DFT results

[PET-OMat-S (machine-learned potential)] MoNiAu2 (P4mm): G_H = 39.38 GPa, E_VRH = 109.5 GPa, elastic stiffness c11 = 265.8 GPa, elastic stiffness c12 = 115.2 GPa, elastic stiffness c13 = 137.6 GPa, elastic stiffness c33 = 189.0 GPa
[DFT-PBEsol] monoclinic BaGeAs2O8 (#12): G_H = 41.97 GPa, E_VRH = 103.5 GPa, ν_H = 0.233, v_L (polycrystal) = 4.997 km s⁻¹, transverse wave speed c_T in a polycrystalline solid = 2.948 km s⁻¹
[MACE-MPA-0 (machine-learned potential)] orthorhombic TiNbSi2 (#71): G_H = 68.93 GPa, E_VRH = 181.6 GPa, ν_H = 0.317, v_L (polycrystal) = 6.919 km s⁻¹, transverse wave speed c_T in a polycrystalline solid = 3.579 km s⁻¹, elastic-constant Debye temperature T_D = 481.6 K
[PET-OMat-S (machine-learned potential)] orthorhombic AlIn3Sb2Bi2 (#42): G_H = 17.03 GPa, E_VRH = 44.00 GPa, largest normal-mode wavenumber at the simulation cell's Brillouin-zone center = 268.6 cm⁻¹, ΔH_mix relative to In2SbBi (P-4m2) and Al2SbBi (P-4m2) = 4.406 meV/atom, ν_H = 0.292, v_L (polycrystal) = 3.145 km s⁻¹
[DFT-HSE06] tetragonal La2GaSi2 (#127): G_H = 36.78 GPa, E_VRH = 91.84 GPa, elastic stiffness c11 = 67.73 GPa, elastic stiffness c12 = 44.64 GPa, elastic stiffness c13 = 55.97 GPa, elastic stiffness c33 = 141.2 GPa
[PET-OMAD-S (machine-learned potential)] triclinic BeAg2HfTe3Se (#1): G_H = 10.48 GPa, E_VRH = 29.38 GPa, ν_H = 0.402, v_L (polycrystal) = 3.137 km s⁻¹, transverse wave speed c_T in a polycrystalline solid = 1.272 km s⁻¹, elastic-constant Debye temperature T_D = 141.7 K
[rVV10] triclinic W2O2I5Br3 (#1): G_H = 16.10 GPa, E_VRH = 40.93 GPa, largest normal-mode wavenumber at the simulation cell's Brillouin-zone center = 794.9 cm⁻¹, ΔH_mix relative to WOBr4 (I4) and WOI4 (I4) = 2.896 meV/atom, ν_H = 0.271
[PET-OMAD-S (machine-learned potential)] chalcopyrite CdSiSb2: G_H = 22.03 GPa, E_VRH = 57.54 GPa, elastic stiffness c11 = 70.09 GPa, elastic stiffness c12 = 40.07 GPa, elastic stiffness c13 = 40.13 GPa, elastic stiffness c33 = 63.67 GPa
[DFT-PBEsol] tetragonal In4GaAl3Sb8 (#115): G_H = 24.62 GPa, E_VRH = 63.07 GPa, elastic stiffness c11 = 85.88 GPa, elastic stiffness c12 = 21.79 GPa, elastic stiffness c13 = 36.72 GPa
[GFN1-xTB (tight binding)] trigonal Mo3SSe5 (#156) (remark: doubtful: it relaxed to a cell whose proportions differ from the given one's by over 8%): G_H = 16.52 GPa, E_VRH = 42.76 GPa, elastic stiffness c11 = 67.66 GPa, elastic stiffness c12 = 11.38 GPa, elastic stiffness c13 = 19.31 GPa, elastic stiffness c33 = 78.39 GPa
[MACE-MPA-0 (machine-learned potential)] tetragonal ScTiCo4Al2 (#123): G_H = 94.51 GPa, E_VRH = 239.7 GPa, elastic stiffness c11 = 305.6 GPa, elastic stiffness c12 = 92.01 GPa, elastic stiffness c13 = 121.1 GPa, elastic stiffness c33 = 269.1 GPa
[MACE-MPA-0+D3(BJ) (machine-learned potential)] ScSbGa2O6 (Pcc2): G_H = 26.27 GPa, E_VRH = 72.27 GPa, largest normal-mode wavenumber at the simulation cell's Brillouin-zone center = 675.3 cm⁻¹, ν_H = 0.376, v_L (polycrystal) = 5.014 km s⁻¹, transverse wave speed c_T in a polycrystalline solid = 2.238 km s⁻¹
[rVV10] SnPt2S2Se4 (Cm): G_H = 24.84 GPa, E_VRH = 62.50 GPa, ν_H = 0.258
[DFT-HSE06] tetragonal Sc3CoRuNi (#139): G_H = 76.51 GPa, E_VRH = 192.6 GPa, ν_H = 0.259, v_L (polycrystal) = 6.127 km s⁻¹, transverse wave speed c_T in a polycrystalline solid = 3.496 km s⁻¹, elastic-constant Debye temperature T_D = 462.6 K
[PET-OMAD-S (machine-learned potential)] tetragonal CsNa2BN2 (#139): G_H = 22.03 GPa, E_VRH = 56.39 GPa, elastic stiffness c11 = 71.47 GPa, elastic stiffness c12 = 27.12 GPa, elastic stiffness c13 = 31.61 GPa, elastic stiffness c33 = 61.57 GPa
[PET-MAD-S 1.6 (machine-learned potential)] CsRb2SbF6 (R3): G_H = 6.06 GPa, E_VRH = 16.78 GPa, elastic stiffness c11 = 41.56 GPa, elastic stiffness c12 = 27.32 GPa, elastic stiffness c13 = 14.19 GPa, elastic stiffness c33 = 31.00 GPa